Task: estimate the r2SCAN meta-GGA result for ZnCu6Pd (P-6m2, hexagonal).
Answer: real part of the dielectric function at 633 nm -14 and imaginary dielectric function ε_2(633 nm) 15

Task: estimate the r2SCAN meta-GGA result for La2Cu3Zn4Al (P-4m2).
Answer: absorption cross section per particle volume (C_abs/V) for a small sphere immersed in water, 400 to 700 nm 24 μm²/μm³ and absorption cross section per particle volume (C_abs/V) for a small sphere immersed in water, 700 to 1350 nm 4.6 μm²/μm³

Task: estimate the r2SCAN meta-GGA result for FeMgY2C (P4/mmm, tetragonal).
Answer: bare Drude plasma energy 2.46 eV, minimum unscreened plasma energy over polarizations 2.06 eV, lowest plasmon energy ħω_pl 14.09 eV, percentage of solar radiation absorbed by an opaque slab 50 %, visible transmittance T_vis at a film thickness of 10 nm 24 % and hyperbolic bandwidth 0.00 eV

Q: What does r2SCAN meta-GGA give for In4Ag2PdBa (R-3m, rhombohedral)?
A: The ρ × λ (worst axis) is 65.4 ×10⁻¹⁶ Ω m².